DFT results

MnTaMoIr (space group P42/mmc, no. 131) by DFT (PBEsol) (remark: doubtful) → magnetocrystalline anisotropy energy (positive for an easy axis) 0.016 meV per atom, volumetric magnetocrystalline anisotropy K_mc (positive for easy axis, negative for easy plane) 0.172 MJ/m³
CdI2-type VTe2, under uniaxial strain of -0.5% in the [0001] direction by rev-vdW-DF2 (remark: doubtful) → magnetocrystalline anisotropy energy (positive for an easy axis) -0.213 meV per atom, volumetric magnetocrystalline anisotropy K_mc (positive for easy axis, negative for easy plane) -1.386 MJ/m³
Cr2NiAu (space group P4/mmm, no. 123) by DFT (PBEsol) (remark: doubtful) → magnetocrystalline anisotropy energy (positive for an easy axis) 0.106 meV per atom, volumetric magnetocrystalline anisotropy K_mc (positive for easy axis, negative for easy plane) 1.326 MJ/m³
Ir2RhCo4Ni (space group P4/mmm, no. 123) by DFT (PBEsol) (remark: doubtful) → magnetocrystalline anisotropy energy (positive for an easy axis) -0.474 meV per atom, volumetric magnetocrystalline anisotropy K_mc (positive for easy axis, negative for easy plane) -6.528 MJ/m³
RaCr2Bi2 (space group I4/mmm, no. 139) by DFT (PBEsol) (remark: not the ground state; doubtful) → magnetocrystalline anisotropy energy (positive for an easy axis) -0.810 meV per atom, volumetric magnetocrystalline anisotropy K_mc (positive for easy axis, negative for easy plane) -4.422 MJ/m³
HfTaCoSi2 (space group I-4m2, no. 119) by DFT (PBEsol) (remark: doubtful) → magnetocrystalline anisotropy energy (positive for an easy axis) 0.046 meV per atom
CrCo2PtN (space group P4/mmm) by DFT-LDA (remark: doubtful) → magnetocrystalline anisotropy energy (positive for an easy axis) 0.315 meV per atom, volumetric magnetocrystalline anisotropy K_mc (positive for easy axis, negative for easy plane) 4.896 MJ/m³, atomic orbital magnetic moment (most magnetic element) 0.005 μB
MnFe4Co2Pd (space group I4/mmm, no. 139) by rVV10 (remark: doubtful) → magnetocrystalline anisotropy energy (positive for an easy axis) 0.022 meV per atom, volumetric magnetocrystalline anisotropy K_mc (positive for easy axis, negative for easy plane) 0.288 MJ/m³